First-principles data

β-Ga2O3 [C2/m], K on Ga's site, charge +2, spin 2, on the Ga site with 4 O at a mean 1.84 Å, about C1 symmetry, nucleus: Ga with 6 O at 1.87 to 2.10 Å, 5.26 Å from the atom with the most spin by r2SCAN on HSE06 geometries (remark: a lower, rearranged state exists; the ground state is unsure; the isotropic part lacks core polarization; in a test radical the isotropic part was over 25% off the all-electron value) -> isotropic hf interaction constant a of ⁶⁹Ga -27.0 MHz, b(⁶⁹Ga) (axial hf term, A∥ = a + 2b) 0.21 MHz
gallium nitride (GaN), Ag_i, charge +2, spin 1/2, about Cs symmetry, nucleus: Ga with 4 N at 1.85 to 2.11 Å, 1 Ag at 2.35 Å and 3 Ga at 2.58 to 2.67 Å, part of the defect, 3.54 Å from the atom with the most spin by DD-PBE0 on HSE06 geometries (remark: the isotropic part lacks core polarization) -> isotropic hf interaction constant a of ⁶⁹Ga 17.9 MHz, b(⁶⁹Ga) (axial hf term, A∥ = a + 2b) 0.63 MHz